monoclinic Ba$_{2}$Ga$_{4}$Al [P2$_{1}$/m] by r²SCAN => mean Bader atomic volume of barium 27.4 Å3, mean Bader atomic volume of gallium 25.7 Å3, mean Bader atomic volume of aluminum 22.1 Å3
Sr2FeUO6 [P21/c] by r2SCAN+U => mean Bader atomic volume of strontium 16.5 Å3, mean Bader atomic volume of iron 9.6 Å3, mean Bader atomic volume of uranium 13.8 Å3, mean Bader atomic volume of oxygen 14.0 Å3
orthorhombic TiWRe [Cmcm] by r²SCAN => mean Bader atomic volume of titanium 9.2 Å3, mean Bader atomic volume of tungsten 16.5 Å3, mean Bader atomic volume of rhenium 20.4 Å3
rhombohedral Ba$_{8}$AsP$_{3}$I$_{4}$ [R-3m] by r2SCAN+rVV10 => mean Bader atomic volume of barium 30.3 Å3, mean Bader atomic volume of arsenic 47.2 Å3, mean Bader atomic volume of phosphorus 44.8 Å3, mean Bader atomic volume of iodine 55.1 Å3